{"formula": "Cs2CoMn2S4", "sg": "C222", "xc": "r2SCAN", "E_f [eV/atom]": -1.1}
{"formula": "Li3Ac3P4", "sg": "R-3m", "xc": "r²SCAN+rVV10", "E_f [eV/atom]": -1.4}
{"formula": "CsPb₂ReO₆", "sg": "P2₁/m", "xc": "r2SCAN", "E_f [eV/atom]": -1.7}
{"formula": "Pa₂AsSe", "sg": "R3̄m", "xc": "r2SCAN", "E_f [eV/atom]": -1.3}
{"formula": "W₅P₄", "sg": "I4/m", "xc": "PBE", "E_f [eV/atom]": -0.4}
{"formula": "Mo₉P", "sg": "I4/mmm", "xc": "PBE", "E_f [eV/atom]": 0.7}
{"formula": "Ta₉S", "sg": "P4/nmm", "xc": "r²SCAN+rVV10", "E_f [eV/atom]": -0.2}
{"formula": "UPt2Si2", "sg": "P4/nmm", "xc": "PBEsol", "E_f [eV/atom]": -0.8}